[PBEsol+D3] ordered Hg0.5Zn0.5S, (100) film, about 10 Å thick (on the ordered crystal's own axes), with Se for the outermost S: valence band maximum below the vacuum level = 5.73 eV
[BEEF-vdW] magnesium cadmium sulfide MgCd2S3 (Immm), (001) facet, 11.3 Å film: valence band maximum below the vacuum level = 5.67 eV
[rVV10] PtOF2 (Pca21), sheet, 2 layers: valence band maximum below the vacuum level = 9.17 eV
[HISS] yttrium silver sulfide YAgS2 (P2/m), (100) facet, 6.5 Å film: valence band maximum below the vacuum level = 5.81 eV
[DFT (PBEsol)] KNaPdSe2 (Cmc21), (110) surface, 3.6 Å film: valence band maximum below the vacuum level = 3.50 eV
[HSE06 hybrid DFT] paratellurite (tellurium dioxide), (100) facet, 9.7 Å film: valence band maximum below the vacuum level = 6.42 eV
[HSEsol] MoSeTe, P-on-Te substitution in a sheet, 1 in 12 (remark: doubtful): valence band maximum below the vacuum level = 5.46 eV
[DFT (PBEsol)] CuHfNS (R-3m), (11-20) surface, 3.6 Å film: valence band maximum below the vacuum level = 5.15 eV
[HSE06 hybrid DFT] BaSr2CaSb2O(100) (I4mm), 4.9 Å film: valence band maximum below the vacuum level = 2.78 eV
[DFT (PBEsol)] Rb2KOCl(110) (Cmcm), 11.8 Å film: valence band maximum below the vacuum level = 2.02 eV
[BEEF-vdW] MgPtO3 (R3c), (11-20) surface, 10.3 Å film: valence band maximum below the vacuum level = 6.35 eV
[HISS] lead cadmium sulfide Pb4CdS5 (I4/m), (100) facet, 9.2 Å film: valence band maximum below the vacuum level = 5.05 eV
[r2SCAN meta-GGA] Sr2CuCrO3S(100) (P4/nmm), 9.7 Å film: valence band maximum below the vacuum level = 3.19 eV
[HSE06 hybrid DFT] CsCdAs (P4/nmm), (100) surface, 11.5 Å film: valence band maximum below the vacuum level = 3.18 eV
[N12] cadmium mercury sulfide Cd2HgS3 (Cmc21), (100) facet, 18.6 Å film: valence band maximum below the vacuum level = 5.64 eV
[HSE12] cadmium zinc selenide Cd2ZnSe3, (110) film, about 8 Å thick ({21-30} on the underlying hexagonal axes), with Te for the outermost Se: valence band maximum below the vacuum level = 6.44 eV